GFN1-xTB (tight binding) predicts that trigonal TiPt2S2Se4 [P3m1, trigonal] (remark: doubtful: it relaxed to a cell whose proportions differ from the given one's by over 8%) has a min. optical phonon freq. at Γ (imag. as negative) of -44.51 1/cm.
HSE06 predicts that trigonal MgLaCo2P2 [P-3m1, trigonal] has a min. optical phonon freq. at Γ (imag. as negative) of 104.3 1/cm.
SevenNet-0 (machine-learned potential) predicts that tetragonal KLi2PS4 [I-42m, tetragonal] (in the KLi2AsS4 lattice) has a min. optical phonon freq. at Γ (imag. as negative) of 75.17 1/cm.
r2SCAN predicts that KLuTe2 [R-3m] has a min. optical phonon freq. at Γ (imag. as negative) of 87.35 1/cm.